Computed values

SevenNet-l3i5 (machine-learned potential) gives Sn2Si7C (space group P1) (-2.4% biaxial strain in the (001) plane) (remark: doubtful: it relaxed to a cell whose proportions differ from the given one's by over 8%) a strain-induced change in total energy of 7.787 meV atom⁻¹ and an average in-plane stress (tensile positive) of -2.541 GPa.

PET-OMat-S (machine-learned potential) predicts that CsInCl4 (space group P42/nmc) (-2.25% biaxial strain in the (001) plane) has a strain-induced change in total energy of 1.799 meV atom⁻¹ and an average in-plane stress (tensile positive) of -0.337 GPa.

GGA-PBE gives orthorhombic CdHgPCl (space group Pmm2) (-2.4% (010) biaxial strain) a strain-induced change in total energy of 6.929 meV atom⁻¹ and an average in-plane stress (tensile positive) of -1.473 GPa.

PBE+D3(BJ) gives W2MoS3Se3 (space group Cm) (+0.75% biaxial strain in the (001) plane) a strain-induced change in total energy of 1.502 meV atom⁻¹ and an average in-plane stress (tensile positive) of 1.864 GPa.

GFN1-xTB (tight binding) predicts that cubic ordered Al0.75Ga0.25As (space group P-43m) (-0.75% (111) biaxial strain) has a strain-induced change in total energy of 1.015 meV atom⁻¹ and an average in-plane stress (tensile positive) of -0.987 GPa.

MACE-MPA-0 (machine-learned potential) predicts that orthorhombic Sr2PtO2S2 (space group Imm2) (uniaxial strain ∥ [001]: -0.5%) has a strain-induced change in total energy of 0.171 meV atom⁻¹ and a uniaxial normal stress (compression negative) of -0.555 GPa.

PET-OMat-S (machine-learned potential) gives cubic ZnTe (space group F-43m) (+1.5% (110) biaxial strain) a strain-induced change in total energy of 3.254 meV atom⁻¹ and an average in-plane stress (tensile positive) of 1.158 GPa.

GFN1-xTB (tight binding) predicts that monoclinic CoNiSi4 (space group C2/m) (uniaxial strain ∥ [001]: +1.5%) has a strain-induced change in total energy of 0.568 meV atom⁻¹ and a uniaxial normal stress (compression negative) of 0.837 GPa.

GGA-PBEsol gives kyawthuite (BiSbO4) (under biaxial strain of +2% in the (001) plane, other dimensions fixed) a strain-induced change in total energy of 8.378 meV atom⁻¹ and an average in-plane stress (tensile positive) of 5.276 GPa.

PET-OMat-S (machine-learned potential) predicts that HfNbTi2Si4 (space group Pmmm) (+1.6% biaxial strain in the (100) plane, other dimensions held) has a strain-induced change in total energy of 7.421 meV atom⁻¹ and an average in-plane stress (tensile positive) of 4.569 GPa.

SevenNet-0 (machine-learned potential) gives Na2NiAlF7 weberite (shear strain of +2.4% between the [100] and [001] directions) a strain-induced change in total energy of 0.614 meV atom⁻¹ and a shear stress component of 0.669 GPa.

GGA-PBEsol predicts that trigonal Te (space group P3121) (+1.5% biaxial strain in the (10-10) plane) has a strain-induced change in total energy of 3.034 meV atom⁻¹ and an average in-plane stress (tensile positive) of 1.012 GPa.

MACE-MPA-0 (machine-learned potential) gives orthorhombic ordered Ta0.5Nb0.5P (space group Pmm2) (-1% (010) biaxial strain) a strain-induced change in total energy of 3.744 meV atom⁻¹ and an average in-plane stress (tensile positive) of -3.939 GPa.

GGA-PBE gives Sn3Ge2SiN8 (space group Pm) (+1.5% uniaxial strain along [100], other dimensions held) a strain-induced change in total energy of 1.543 meV atom⁻¹ and a uniaxial normal stress (compression negative) of 2.540 GPa.

LDA predicts that LaAlH6 (space group R-3m) (+1% biaxial strain in the (0001) plane) has a strain-induced change in total energy of 0.999 meV atom⁻¹ and an average in-plane stress (tensile positive) of 1.724 GPa.

r²SCAN predicts that TlGaTe2 (space group I4/mcm) (-4.5% uniaxial strain along [001]) has a strain-induced change in total energy of 12.80 meV atom⁻¹ and a uniaxial normal stress (compression negative) of -2.818 GPa.

PET-OMAD-S (machine-learned potential) gives rhombohedral ordered Cs0.5Na0.5Cl (space group R-3m) (+1.5% (0001) biaxial strain) a strain-induced change in total energy of 0.980 meV atom⁻¹ and an average in-plane stress (tensile positive) of 0.345 GPa.

r²SCAN gives famatinite (Cu3SbS4) (under biaxial strain of +1.5% in the (001) plane, other dimensions fixed) a strain-induced change in total energy of 4.058 meV atom⁻¹ and an average in-plane stress (tensile positive) of 2.328 GPa.

GFN1-xTB (tight binding) predicts that monoclinic ordered Sn0.1Si0.4Ge0.5 (space group Cm) (uniaxial strain ∥ [001]: -3%) has a strain-induced change in total energy of 7.661 meV atom⁻¹ and a uniaxial normal stress (compression negative) of -3.397 GPa.

RPBE gives cubic double perovskite Sr2GaSbO6 (+2% (110) biaxial strain) a strain-induced change in total energy of 8.382 meV atom⁻¹ and an average in-plane stress (tensile positive) of 4.897 GPa.

PET-OMAD-S (machine-learned potential) gives orthorhombic Zn7SSe6 (space group Imm2) ([100] axis strained by +2.4%, remaining dimensions unchanged) a strain-induced change in total energy of 4.190 meV atom⁻¹ and a uniaxial normal stress (compression negative) of 2.516 GPa.

PBE+D3(BJ) gives monoclinic ordered SnS1.75Se0.25 (space group Cm) (uniaxial strain ∥ [001]: +1%) a strain-induced change in total energy of 0.749 meV atom⁻¹ and a uniaxial normal stress (compression negative) of 1.076 GPa.

SevenNet-0 (machine-learned potential) gives orthorhombic ordered In0.75Ga0.25As (space group Pmm2) (under biaxial strain of +2% in the (001) plane, other dimensions fixed) a strain-induced change in total energy of 6.664 meV atom⁻¹ and an average in-plane stress (tensile positive) of 1.813 GPa.

GGA-PBEsol predicts that orthorhombic NaAgH2O2 (space group P21212) (uniaxial strain ∥ [100]: +3%) has a strain-induced change in total energy of 1.032 meV atom⁻¹ and a uniaxial normal stress (compression negative) of 1.196 GPa.